Relaxed structures from a DFT study of these cases:
- solid Fe(C16H21N) (C16H21N has SMILES CCCCN(Cc1ccc[cH-]1)C[c-]1cccc1); molecular crystal
- gaseous Fe(C16H21N) (C16H21N has SMILES CCCCN(Cc1ccc[cH-]1)C[c-]1cccc1)

They can include metastable forms, forms that only their symmetry keeps from distorting, and reference structures, such as a clean host or a free molecule. Many lattices were held, and may come from another functional.

The crystal (Fe(C16H21N)), relaxed in rev-vdW-DF2 with the lattice free:
{"group": "P2_1/c", "cell": {"a": 5.689, "b": 20.366, "c": 12.032, "beta": 106.64}, "sites": [["C", "4e", 0.0127, 0.7094, 0.3796], ["C", "4e", 0.0374, 0.1045, 0.2013], ["C", "4e", 0.0787, 0.57, 0.6142], ["C", "4e", 0.0899, 0.6387, 0.6407], ["C", "4e", 0.1212, 0.6606, 0.3228], ["C", "4e", 0.1244, 0.7265, 0.9296], ["C", "4e", 0.2175, 0.1833, 0.1124], ["C", "4e", 0.2465, 0.1184, 0.1613], ["C", "4e", 0.2653, 0.0342, 0.6364], ["C", "4e", 0.283, 0.5545, 0.5715], ["C", "4e", 0.2919, 0.0741, 0.5333], ["C", "4e", 0.3002, 0.6663, 0.6135], ["C", "4e", 0.3684, 0.7376, 0.6208], ["C", "4e", 0.4207, 0.6135, 0.572], ["C", "4e", 0.4749, 0.1307, 0.5699], ["C", "4e", 0.4914, 0.6672, 0.0353], ["Fe", "4e", 0.0708, 0.6265, 0.472], ["H", "4e", 0.0006, 0.2022, 0.5262], ["H", "4e", 0.0044, 0.0592, 0.2425], ["H", "4e", 0.0434, 0.1666, 0.8288], ["H", "4e", 0.0604, 0.0355, 0.8763], ["H", "4e", 0.1115, 0.0942, 0.4839], ["H", "4e", 0.1342, 0.5065, 0.1082], ["H", "4e", 0.1361, 0.6939, 0.8584], ["H", "4e", 0.2003, 0.0654, 0.6966], ["H", "4e", 0.2386, 0.7351, 0.1579], ["H", "4e", 0.2991, 0.6646, 0.3068], ["H", "4e", 0.3242, 0.5062, 0.543], ["H", "4e", 0.3265, 0.1753, 0.402], ["H", "4e", 0.3422, 0.2083, 0.0718], ["H", "4e", 0.3492, 0.6105, 0.8757], ["H", "4e", 0.3505, 0.0417, 0.4722], ["H", "4e", 0.3885, 0.635, 0.0807], ["H", "4e", 0.4, 0.0854, 0.1669], ["H", "4e", 0.4102, 0.1653, 0.6258], ["H", "4e", 0.4176, 0.1184, 0.9587], ["H", "4e", 0.4432, 0.0132, 0.6862], ["H", "4e", 0.4467, 0.2441, 0.818], ["N", "4e", 0.3737, 0.7321, 0.01]]}

A free molecule (16 C, 1 Fe, 21 H and 1 N atoms), relaxed in rev-vdW-DF2:
39
pbc="F F F"
H -2.878 3.272 3.475
H -3.791 4.533 2.616
H -2.015 4.495 2.518
H -2.806 0.501 0.019
H -2.001 1.775 -0.923
H -0.887 0.675 -2.294
H -1.39 -0.972 -1.829
H -1.386 -1.594 0.435
H -0.925 -0.417 1.689
H -3.074 3.579 0.407
H -3.924 2.36 1.361
H -0.861 2.617 1.13
H -1.715 1.423 2.117
H 4.093 -0.664 -2.313
H 2.977 -3.046 -2.981
H 4.087 -1.528 1.077
H 2.988 -3.941 0.499
H 2.091 1.022 -1.585
H 0.289 -2.823 -2.675
H 2.073 0.287 1.254
H 0.298 -3.614 0.331
N -0.689 0.303 -0.256
C -2.919 3.866 2.548
C -1.882 1.128 -0.037
C -0.624 -0.179 -1.647
C -0.633 -0.813 0.704
C -2.997 2.961 1.32
C -1.792 2.027 1.196
C 3.03 -0.894 -2.316
C 2.441 -2.154 -2.666
C 3.025 -1.737 0.965
C 2.446 -3.012 0.657
C 1.974 0.002 -1.948
C 1.021 -2.033 -2.515
C 1.963 -0.781 1.076
C 1.025 -2.842 0.578
C 0.723 -0.703 -2.049
C 0.718 -1.455 0.816
Fe 1.928 -1.624 -0.756

A free molecule (16 C, 1 Fe, 21 H and 1 N atoms), relaxed in rev-vdW-DF2:
39
pbc="F F F"
H -2.116 -0.403 2.415
H -1.643 -1.325 3.856
H -3.153 -1.725 3.008
H -2.615 -1.661 -1.221
H -3.011 -0.773 0.263
H -2.312 1.114 -0.296
H -1.631 0.777 -1.908
H -0.274 -1.138 -2.217
H 0.059 -2.223 -0.846
H -1.25 -3.365 2.504
H -0.321 -2.025 1.82
H -1.415 -3.387 0.054
H -2.999 -3.112 0.768
H 1.997 3.535 1.193
H 2.062 4.074 -1.467
H 4.005 0.713 0.726
H 4.117 1.169 -1.947
H 0.026 1.719 1.631
H 0.123 2.597 -2.664
H 1.717 -0.648 1.248
H 1.9 0.077 -3.072
N -1.034 -0.527 -0.317
C -2.107 -1.409 2.862
C -2.224 -1.379 -0.214
C -1.388 0.811 -0.818
C 0.011 -1.161 -1.137
C -1.346 -2.399 1.98
C -2.007 -2.647 0.62
C 1.332 3.119 0.439
C 1.368 3.402 -0.966
C 3.276 0.383 -0.011
C 3.334 0.627 -1.422
C 0.282 2.173 0.675
C 0.339 2.63 -1.597
C 2.076 -0.351 0.265
C 2.169 0.042 -2.018
C -0.329 1.848 -0.587
C 1.371 -0.549 -0.975
Fe 1.612 1.397 -0.627
